DFT results

| crystal | space group | system | method | remark | result |
|---|---|---|---|---|---|
| ferroelectric LiNbO3 | R3c | Y on Li's site | DD-RSH-CAM | - | (2+/1+) thermodynamic transition level below the conduction band edge 1.04 eV |
| interstitial O in amorphous In-Ga-Zn-O with an In:Ga:Zn atomic ratio of 2:1:3 | - | at a site where it rests at charge 0 as a peroxide ion, with O bonded to Zn at 1.95 Å, Zn at 2.13 Å, In at 2.24 Å, and O bonded to Zn at 2.02 Å, Ga at 2.16 Å, Zn at 2.47 Å | DFT-r2SCAN | a learned potential made the glass; not checked against measurements, and a related check on crystals missed; the RPA puts such levels lower in energy; one site in one model | (0/2−) thermodynamic transition level below the conduction band edge 0.66 eV |
| H_i defect in amorphous In-Ga-Sn-Zn oxide (In:Ga:Sn:Zn = 2:1:1:2) | - | S4 (145-atom structural model) | DFT-HSE06 | a learned potential made the glass; not checked against measurements; the RPA puts such levels lower in energy | (+1/-1) transition level below the conduction band minimum (most stable site for each charge state, hydride only for charge -1) -1.14 eV; trap depth below E$_{C}$ of the (+1/-1) level, with the energetically preferred site taken for each charge -0.82 eV |
| 2H-MoS2 | P63/mmc | Ba on Mo's site | DFT-HSE06 | a charge may not be stable; the carriers may be the host's own; not converged with the cell's size | (1−/2−) thermodynamic transition level below the conduction band edge 0.16 eV |
| a-In-W-O (In:W = 14:1) containing an H_i defect | - | S2 (156-atom structural model) | DD-PBE0 | a learned potential made the glass; not checked against measurements | (+1/-1) transition level below the conduction band minimum (most stable site for each charge state, hydride only for charge -1) -0.60 eV; trap depth below E$_{C}$ of the (+1/-1) level, with the energetically preferred site taken for each charge -0.36 eV |
| O-site F dopant in amorphous InGaZnO (In/Ga/Zn = 2/3/1) | - | O site originally coordinated by two Ga at 1.87 and 1.93 Å and one In at 2.18 Å | DD-PBE0 | a learned potential made the glass; not checked against measurements; one site in one model | (1+/1−) thermodynamic transition level below the conduction band edge -0.80 eV |
| single N-for-O substitution in amorphous-phase InGaZnO$_{4}$ | - | replacing O at a site with unrelaxed neighbours Ga at 1.92 Å, Zn at 2.00 Å, Ga at 2.11 Å, In at 2.25 Å | DD-PBE0 | a learned potential made the glass; not checked against measurements, and a related check on crystals missed; a single hole may be bound too weakly; one site in one model | (1+/0) thermodynamic transition level below the conduction band edge 1.03 eV; (1+/0) thermodynamic transition level above the valence band edge 2.33 eV |
| V_O filled by one H in amorphous In-Ti-O, In:Ti = 5:1 | - | mean value over the sites | DFT-r2SCAN | a learned potential made the glass; not checked against measurements; the RPA puts such levels lower in energy; single trapped electrons weren't searched, and may be lower in hybrids; some of its traps are shallow in r2SCAN, and may ionise in a larger cell; leaves out sites that trap nothing; at some sites another trap is over 1 eV lower | (1+/1−) thermodynamic transition level below the conduction band edge -0.92 eV; position of the +1/-1 charge-state transition below the conduction band bottom, once each charge state has taken any downhill hop -1.00 eV |
| interstitial H in amorphous In-Sn-Zn oxide (In:Sn:Zn = 1:1:1) | - | 150-atom sample no. 4 | HISS | a learned potential made the glass; not checked against measurements | (+1/-1) transition level below the conduction band minimum (most stable site for each charge state, hydride only for charge -1) -0.94 eV; trap depth below E$_{C}$ of the (+1/-1) level, with the energetically preferred site taken for each charge -0.43 eV |
| α-quartz germanium dioxide | #152 | W on the Ge site ($\mathrm{W_{Ge}}$) | DFT-HSE06 | spin-orbit coupling matters here, and is left out; less sure for a partly filled d or f shell; the host's gap may be too narrow | (2+/1+) thermodynamic transition level below the conduction band edge 2.29 eV; (1+/0) thermodynamic transition level below the conduction band edge 0.76 eV |
| a-In-W-O (In:W = 5:1) containing an H_i defect | - | S3 (165-atom structural model) | HISS | a learned potential made the glass; not checked against measurements | (+1/-1) transition level below the conduction band minimum (most stable site for each charge state, hydride only for charge -1) -0.22 eV; trap depth below E$_{C}$ of the (+1/-1) level, with the energetically preferred site taken for each charge 0.21 eV |
| interstitial O in amorphous In-Ga-Zn-O with an In:Ga:Zn atomic ratio of 5:1:6 | - | site stable as a peroxide at charge 0, O coordinated by Zn (1.97 Å) and Zn (1.99 Å), its partner O by In (2.15 Å) and In (2.24 Å) | HISS | a learned potential made the glass; not checked against measurements, and a related check on crystals missed; a single hole may be bound too weakly; one site in one model; includes a lasting rearrangement of the glass; a lower form of another sort isn't counted | (1−/2−) thermodynamic transition level below the conduction band edge 1.89 eV; (1−/2−) thermodynamic transition level above the valence band edge 1.21 eV |